First-principles data

Ag$_{2}$V (space group Cmcm, No. 63) / DFT-LDA (remark: not the ground state) / magnetization M 0.00 μB per atom
AsNbP$_{5}$Ta$_{2}$V$_{3}$ (space group Cm, No. 8) / DFT (PBEsol) / N(E) within ~0.4 eV of E$_{F}$ 0.337 states/eV per atom / Ta$_{2}$Nb$_{4}$AsP$_{5}$–Ta$_{2}$V$_{4}$AsP$_{5}$ mixing energy (Cm endmembers as reference) 3.280 meV per atom
B$_{8}$BaCaNb$_{2}$ (space group Immm, No. 71) / r2SCAN+SOC / calculated energy band gap 0.00 eV
Al$_{3}$As$_{2}$Sb (space group Cmc2$_{1}$, No. 36) / DFT (PBEsol) (remark: without LO-TO splitting) / top zone-centre optical mode 362 cm⁻¹
CuInSn (space group P4/nmm) / r2SCAN meta-GGA / density 7.678 g/cm3 / mean distance to the closest neighbouring atom 2.750 Å / lattice parameter a 4.485 Å / unit cell dimension c 6.388 Å / smallest separation between any tin atom and another atom 2.744 Å
Cd$_{3}$Hg$_{2}$MgTe$_{6}$ (space group P3m1, No. 156) / HSE06 hybrid DFT / cell volume per atom 35.1 Å3/atom
CrCuTa$_{2}$ (space group Fm-3m, No. 225) / DFT (PBEsol) / elastic constant C$_{44}$ 64.91 GPa / VRH Poisson's ratio 0.391 / polycrystalline P-wave velocity 4.618 km/s / v$_{t}$ (polycrystal) 1.953 km/s / Θ$_{D}$ (elastic) 269.1 K
Fe$_{3}$Si$_{2}$Ti (space group P-3m1, No. 164) / r2SCAN meta-GGA / polycrystalline P-wave velocity 8.371 km/s / v$_{t}$ (polycrystal) 4.963 km/s / Θ$_{D}$ (elastic) 738.0 K
AlPtSn (space group F-43m, No. 216) / r2SCAN-L / PtSn$_{2}$–PtAl$_{2}$ mixing energy (Fm-3m endmembers as reference) 29.28 meV per atom
Au$_{2}$SnTe$_{4}$Zn (space group I-4, No. 82) / PET-OMAD-S (machine-learned potential) / heat of formation -0.10 eV atom⁻¹
CaLaPd2As2 (space group P-3m1), +1.2% uniaxial strain along [11-20] / DFT (PBEsol) (remark: without LO-TO splitting) / top zone-centre optical mode 227 cm⁻¹
BeS$_{2}$Zn (space group R3m, No. 160), +1.6% equibiaxial strain in (0001), other strain components zero / HSE06 hybrid DFT / calculated energy band gap 4.05 eV
Hf$_{2}$Pd$_{3}$Zn$_{6}$Zr (space group Imm2, No. 44) / TM / N(E) within ~0.4 eV of E$_{F}$ 0.420 states/eV per atom
ZrTi2Ni3Si3 (space group P3m1), -1.5% biaxial strain in the (0001) plane / GW (G0W0 from r2SCAN) / calculated smallest valence-to-conduction band gap at the same k-point 1.568 eV
CsRb3TeHI (space group Imm2) / rMGGAC / conduction-band effective mass 0.55 mₑ
Al$_{3}$NiY$_{3}$Zn$_{2}$ (space group P-62m, No. 189) / DFT (PBEsol) / compression modulus 85 GPa